{"formula": "RuCl2(CO)3 + B → RuCl(CO)3 + BCl reaction with all species adsorbed on Ru(0001)", "xc": "optB88-vdW//rev-vdW-DF2", "remark": "the same calculation in rev-vdW-DF2 missed its lab check", "activation energy relative to the separately adsorbed reactants [eV]": 0.74}
{"formula": "reaction step from MoOCl4* and AlH3* to AlH3Cl* and MoOCl3* on the Mo(110) facet", "xc": "rev-vdW-DF2", "remark": "this method missed its lab check; the barrier may be far too high, as the path may not begin at the reactant's lowest pose; only an estimate, as no saddle converged", "activation energy relative to the separately adsorbed reactants [eV]": 0.69}